First-principles data

Calculations on ordered Sr0.25Ca0.75O (C2/m, No. 12) with r²SCAN yield a shear modulus of 74 GPa and a Young's modulus of 180 GPa. With HSE, we obtain for SrTb2Se4 (Pnma, No. 62) an energy of formation of -2.2 eV per atom. With r²SCAN, we obtain for a (21-30) slab of NiAs-type TiS a surface energy of 1.2 J/m². Calculations on the chlorine interstitial in Hf2TiN3 (I4/mmm, No. 139) with r²SCAN (remark: with the framework broken) yield a binding energy of one added Cl atom of -5.74 eV. With r²SCAN, harmonic, we obtain for Ag2InTe3 (Cc, No. 9) a lowest optical phonon at Γ (negative if imaginary) by r2SCAN of 28 cm⁻¹, a highest phonon at Γ without the LO shift by r2SCAN of 168 cm⁻¹, a lowest phonon among the waves that double the cell (negative if imaginary) by r2SCAN of 21 cm⁻¹, a most imaginary phonon (negative, or 0 if there is none) by r2SCAN of 0 cm⁻¹, a top of the phonon spectrum by r2SCAN of 169 cm⁻¹ and a mean phonon frequency by r2SCAN of 98 cm⁻¹. With r²SCAN+rVV10, we obtain for La6Ge2SbTe3 (C2/m) a bulk modulus of 58 GPa. With r²SCAN+rVV10, we obtain for BaTl2Sb (P4/mmm, No. 123) a shear modulus of 21 GPa and a Young's modulus of 52 GPa. Calculations on Ca2PtIrO6 (C2/m) with r²SCAN yield a calculated least direct gap of 0.33 eV.